Calculated properties

HfZrTi3MoN6 in Cm; PBE (remark: doubtful: it includes the strain energy of another functional's geometry); energy of mixing from Hf2Ti3MoN6 and Zr2Ti3MoN6 in the Cm structure: -0.903 meV/atom